Calculated properties

Formula	Space group	Method	μ_eff (free f ion, 300 K) [μ_B]
tetragonal Am₂CoAl₄Ge₂	I4/mmm	the free ion's multiplets	1.1
monoclinic TbCl₂F	C2/c	the free ion's multiplets	9.7
Ca3EuO4	P4/mmm	the free ion's multiplets	7.9
orthorhombic SmTmO₃	Pnma	the free ion's multiplets	1.6
orthorhombic K₂HoF₅	Pnma	the free ion's multiplets	10.5